MACE-MPA-0 (machine-learned potential) predicts that Fe1 Mn2 Sn1 [P4/mmm, #123] has an atomic volume of 14.5 Å3/atom.